| formula | case | functional | remark | result |
|---|---|---|---|---|
| reaction Ru(EtCp)2* + O* → Ru(cyclo[C(CHCH3)CHCHCHCH])(EtCp)* + OH* on Ru(0001) precovered with 5.0 O per nm² | A = 1.59 nm² | harmonic transition-state theory on RPBE//rev-vdW-DF2 | no saddle, and the path may rise further; may be too fast, as any rise to the separated fragments isn't counted | log10 of the forward rate constant in s⁻¹ (200 °C, per site at unit coverages) -1.1; log10 of the forward rate constant in s⁻¹ (300 °C, per site at unit coverages) 1.3; log10 of the forward rate constant in s⁻¹ (400 °C, per site at unit coverages) 3.1 |
| *C2H5 → *C2H4 + *H over Mo(321) | - | harmonic transition-state theory on rev-vdW-DF2 | this method missed its lab check on barriers | log10 of the forward rate constant in s⁻¹ (200 °C) 11.9; log10 of the forward rate constant in s⁻¹ (300 °C) 12.1; log10 of the forward rate constant in s⁻¹ (400 °C) 12.3; log10 of the backward rate constant in s⁻¹ (300 °C, per site at unit coverages) 7.9 |
| *CH3C(CH)OH → *CH3C(C)OH + *H over Rh(111) | - | harmonic transition-state theory on optB88-vdW//rev-vdW-DF2 | the same calculation in rev-vdW-DF2 missed its lab check on barriers | log10 of the forward rate constant in s⁻¹ (200 °C) 12.6; log10 of the forward rate constant in s⁻¹ (300 °C) 12.8; log10 of the forward rate constant in s⁻¹ (400 °C) 13.0; log10 of the backward rate constant in s⁻¹ (300 °C, per site at unit coverages) 7.1 |
| step in which adsorbed IrF6 and adsorbed H react to give adsorbed IrF5 and adsorbed HF on Ir(211) | - | harmonic transition-state theory on optB88-vdW//rev-vdW-DF2 | the same calculation in rev-vdW-DF2 missed its lab check on barriers; only an estimate, as no saddle converged | log10 of the forward rate constant in s⁻¹ (200 °C, per site at unit coverages) 3.8; log10 of the forward rate constant in s⁻¹ (300 °C, per site at unit coverages) 5.7; log10 of the forward rate constant in s⁻¹ (400 °C, per site at unit coverages) 7.1; log10 of the backward rate constant in s⁻¹ (300 °C, per site at unit coverages) -1.2 |